DFT results

At the transition-state theory on r2SCAN+rVV10 level, tetrakis(dimethylamido)hafnium adsorbed on a full inhibitor layer of FC6H4NH2 (bound by FC6H4NH2 + OH* → C6H5NF* + H2O; 3.3 per nm²), less one molecule per cell, on a-HfO$_2$ (6.7 OH/nm²) (1.19 nm² periodic slab model) (remark: not checked against measurements; one patch of a glass that a learned potential made; with estimated vibrations) shows a Arrhenius activation energy of molecular desorption (250 °C) of 1.08 eV, a log10 of the prefactor of molecular desorption in s⁻¹ (250 °C) of 19.1, a log10 of the rate constant of molecular desorption in s⁻¹ (150 °C) of 6.3, a log10 of the rate constant of molecular desorption in s⁻¹ (250 °C) of 8.7 and a log10 of the rate constant of molecular desorption in s⁻¹ (350 °C) of 10.4.
According to transition-state theory on optB88-vdW//r2SCAN+rVV10, dicarbonyl(methylcyclopentadienyl)(nitrosyl)molybdenum adsorbed on a full inhibitor layer of acetic acid (bound by AcOH + OH* → C2H3O2* + H2O; 3.4 per nm²), less one molecule per cell, on amorphous SiO2 with 4.1 OH per nm² (1.45 nm² cell) (remark: not checked against measurements; one patch of a glass that a learned potential made; the slab has a lower form; with estimated vibrations) has a Arrhenius activation energy of molecular desorption (250 °C) of 0.83 eV, a log10 of the rate constant of molecular desorption in s⁻¹ (150 °C) of 8.0, a log10 of the rate constant of molecular desorption in s⁻¹ (250 °C) of 9.9 and a log10 of the rate constant of molecular desorption in s⁻¹ (350 °C) of 11.1.
According to transition-state theory on rev-vdW-DF2//r2SCAN+rVV10, TiBr4 adsorbed on a full inhibitor layer of aniline (bound by aniline → C6H6N* + ½ H2; 1.9 per nm²), less one molecule per cell, on bare Ru(0001) (1.57 nm² cell) (remark: not checked against measurements; a better pose may have been missed; with estimated vibrations) has a Arrhenius activation energy of molecular desorption (400 °C) of 1.06 eV, a log10 of the rate constant of molecular desorption in s⁻¹ (250 °C) of 7.3, a log10 of the rate constant of molecular desorption in s⁻¹ (400 °C) of 9.6 and a log10 of the rate constant of molecular desorption in s⁻¹ (550 °C) of 11.0.
According to transition-state theory on r2SCAN+rVV10, H2O adsorbed on a full inhibitor layer of 1-hexyne (bound by BuCCH → C6H9* + ½ H2; 5.4 per nm²) on bare W(110) (1.48 nm² cell) (remark: this method missed its lab check on layers' densities and losses) has a Arrhenius activation energy of molecular desorption (250 °C) of 0.36 eV, a log10 of the prefactor of molecular desorption in s⁻¹ (250 °C) of 14.9, a log10 of the rate constant of molecular desorption in s⁻¹ (150 °C) of 10.7, a log10 of the rate constant of molecular desorption in s⁻¹ (250 °C) of 11.5, a log10 of the rate constant of molecular desorption in s⁻¹ (350 °C) of 12.0 and a log10 of the rate constant of molecular desorption in s⁻¹ (450 °C) of 12.4.
At the transition-state theory on rev-vdW-DF2//r2SCAN+rVV10 level, Mo(CO)6 adsorbed on a full inhibitor layer of octylphosphonic acid (bound by OctPO3H2 → PC8H18O3* + ½ H2; 5.9 per nm²), less one molecule per cell, on clean Mo(110) surface (1.54 nm² periodic slab model) (remark: not checked against measurements; the reference layer relaxed to a lower form; with estimated vibrations) shows a Arrhenius activation energy of molecular desorption (250 °C) of 0.39 eV, a log10 of the rate constant of molecular desorption in s⁻¹ (150 °C) of 11.7 and a log10 of the rate constant of molecular desorption in s⁻¹ (250 °C) of 12.7.
At the transition-state theory on r2SCAN+rVV10 level, (1,3-cyclohexadiene)(p-cymene)ruthenium adsorbed on a full inhibitor layer of acetylacetone (enol) (bound by Hacac → C5H7O2* + ½ H2; 3.4 per nm²) on clean TiN (100) facet (1.78 nm² periodic slab model) (remark: not checked against measurements; its electronic state is in doubt; with estimated vibrations) shows a Arrhenius activation energy of molecular desorption (250 °C) of 0.64 eV, a log10 of the prefactor of molecular desorption in s⁻¹ (250 °C) of 18.9, a log10 of the rate constant of molecular desorption in s⁻¹ (150 °C) of 11.3 and a log10 of the rate constant of molecular desorption in s⁻¹ (250 °C) of 12.8.
At the transition-state theory on optB88-vdW//r2SCAN+rVV10 level, H2 adsorbed on Si(100)-(2×1), with one H on each dimer atom, carrying the product of Si-H* + Ru(cymene)(chd) → Si-Ru(cymene)(chd·H)* (1.18 nm² periodic slab model) (remark: not checked against measurements; the precursor's own reaction is doubtful) shows a Arrhenius activation energy of molecular desorption (250 °C) of 0.02 eV, a log10 of the rate constant of molecular desorption in s⁻¹ (150 °C) of 11.7, a log10 of the rate constant of molecular desorption in s⁻¹ (250 °C) of 11.7, a log10 of the rate constant of molecular desorption in s⁻¹ (350 °C) of 11.7 and a log10 of the rate constant of molecular desorption in s⁻¹ (450 °C) of 11.7.
At the transition-state theory on HSE06-D3(BJ)//r2SCAN+rVV10 level, tricarbonyl(2,3-dimethylbutadiene)ruthenium adsorbed on a-InGaZnO$_4$ (6.9 OH/nm²) (1.16 nm² periodic slab model) (remark: not checked against measurements; one patch of a glass that a learned potential made; the slab has a lower form) shows a Arrhenius activation energy of molecular desorption (250 °C) of 0.85 eV, a log10 of the rate constant of molecular desorption in s⁻¹ (150 °C) of 7.9, a log10 of the rate constant of molecular desorption in s⁻¹ (250 °C) of 9.8, a log10 of the rate constant of molecular desorption in s⁻¹ (350 °C) of 11.1 and a log10 of the rate constant of molecular desorption in s⁻¹ (450 °C) of 12.0.
At the transition-state theory on ωB97M-V//r2SCAN+rVV10 level, H2 adsorbed on hydroxylated monoclinic ZrO2(-111), with 4.5 bridging OH per nm², carrying the product of Ru(acac)2(CO)2 → Ru(acac)(CO)2* + acac* (1.33 nm² periodic slab model) (remark: not checked against measurements; the precursor's own reaction is doubtful) shows a Arrhenius activation energy of molecular desorption (250 °C) of 0.01 eV, a log10 of the rate constant of molecular desorption in s⁻¹ (150 °C) of 12.5, a log10 of the rate constant of molecular desorption in s⁻¹ (250 °C) of 12.6, a log10 of the rate constant of molecular desorption in s⁻¹ (350 °C) of 12.6 and a log10 of the rate constant of molecular desorption in s⁻¹ (450 °C) of 12.6.